Computed values

CoCp(CO)2 adsorbed on dried amorphous SiO2, with strained, exposed Si and 1.4 free OH per nm² (coverage 0.69 per nm², reacted: its Co on 1 Si, 1 of its C on 1 O, inserted into a surface bond, and in the surface 1 Si-O bond opened) was studied in ωB97M-V//r2SCAN+rVV10 (remark: the same calculation in r2SCAN+rVV10 missed its lab check; one small patch, and a learned potential made the glass; the surface is metastable, as it has a lower form; other products may be lower), where its adsorption energy of the reacted state relative to the gas-phase molecule (negative if exothermic) equals -1.17 eV.

Within RPBE-D3//r2SCAN+rVV10, CF3/Si(100)-p(2×2), clean surface with buckled dimers (coverage 0.85 per nm², reacted: split into CF2 (on Si) and F (on Si), 1 C-F bond opened) (remark: the same calculation in r2SCAN+rVV10 missed its lab check; other products may be lower) is found to have an adsorption energy of the reacted state relative to the gas-phase molecule (negative if exothermic) of -3.57 eV.

MoF6 adsorbed on fluorinated monoclinic HfO2(001), with 7.6 bridging F per nm² (coverage 0.95 per nm², reacted: split into MoF5 (on Hf and O) and F (on Hf), 1 Mo-F bond opened) was studied in ωB97M-V//r2SCAN+rVV10 (remark: not checked against measurements; one of several forms of this termination; the surface is metastable, as it has a lower form; other products may be lower), where its adsorption energy of the reacted state relative to the gas-phase molecule (negative if exothermic) equals -1.96 eV.